Calculated properties

Calculations on hexagonal ZnWN2 (P63/mmc) with hybrid DFT (HSE06) yield an enthalpy of formation of -0.31 eV per atom.
Calculations on a neutral vacant tellurium site (6-fold site) in a sheet of Bi2Sb2S3Te3 (20-atom simulation cell) with SCAN+rVV10 yield an ionization energy of 4.79 eV.
Calculations on a neutral tin-on-tantalum antisite defect in trigonal TaSnSSe3 (P3m1) (24-atom cell, chemical potentials of the pure elements) with DFT (LDA) (remark: doubtful: it includes the strain energy of another functional's geometry) yield a defect formation energy of 1.03 eV.
Calculations on a substitutional gallium impurity at the aluminum site in hexagonal Ti2MoAlC2 (P63mc) (1-in-8 replacement) with PET-OMat-S (machine-learned potential) yield a ΔE_sub of 0.03 eV.
Calculations on a (100)-oriented monoclinic Fe3Pt4Ni2 surface (C2/m) (7.8-Å-thick slab) with EAM (force field) yield a specific surface energy of 2.59 J m⁻².
Calculations on orthorhombic MnPt2Zn8 (Immm) with r2SCAN+rVV10 (remark: not the ground state) yield an enthalpy of formation of -0.31 eV per atom.
With HSE06+D3(BJ), we obtain for a neutral oxygen interstitial defect in monoclinic In4TeSe2S (Pm) (32-atom simulation cell) a calculated largest gap near EF of 1.112 eV and a calculated E_gap (HOMO-LUMO) of 1.112 eV.
Calculations on triclinic Mn2FePtNi4 (P-1) with DFT (r2SCAN) (remark: doubtful: it relaxed to a cell whose proportions differ from the given one's by over 8%) yield a DOS near EF (about ±0.4 eV) of 0.546 states/eV per atom, a spin polarisation near the Fermi level of -44.94 %, a maximum atom-resolved spin moment of 3.773 μB and an enthalpy of mixing ΔH_mix from the C2/m end members Fe3PtNi4 and Mn3PtNi4 of 5.918 meV/atom.
With r2SCAN+rVV10, we obtain for a (110)-oriented orthorhombic Ni2AgCu5 surface (Pmm2) (4.2-Å-thick slab) a work function of 4.97 eV.
Calculations on the (11-20) surface of YScAu2Ge2 (P3m1) (4.4 Å film) with hybrid DFT (HSE06) (remark: doubtful) yield a CBM depth below vacuum of 4.04 eV.
With hybrid DFT (HSE06), we obtain for a neutral vacant hafnium site (site 3 of 3) in monoclinic ScHf5N6 (C2/m) (36-atom cell, chemical potentials of the pure elements) (remark: doubtful: it includes the strain energy of another functional's geometry) a defect formation energy of 1.68 eV.
With OFR2, we obtain for a neutral vacant palladium site in cubic NbPdCu4 (F-43m) (24-atom cell, chemical potentials of the pure elements) (remark: doubtful: it includes the strain energy of another functional's geometry) a defect formation energy of 3.07 eV.
With SevenNet-0 (machine-learned potential), we obtain for a substitutional molybdenum impurity at the niobium site (site 1 of 5) in monoclinic TiNb10 (C2/m) (1-in-30 replacement) a ΔE_sub of -0.60 eV.
Calculations on tetragonal Ba2Sr2CuAgSb2 (P-4m2) with PET-OMat-S+D3(BJ) (machine-learned potential) yield an atomic volume of 32.0 Å^3/atom.
With DFT (r2SCAN), we obtain for a (110)-oriented tetragonal V2Pd3 surface (I4/mmm) (5.7-Å-thick slab) a DOS near EF (about ±0.2 eV) of 1.108 states/eV per atom.
With hybrid DFT (HSE06), we obtain for the (010) surface of Ir2NiCu2Al5 (Amm2) (4.2 Å film) (remark: doubtful: it includes the strain energy of another functional's geometry) a specific surface energy of 1.63 J m⁻².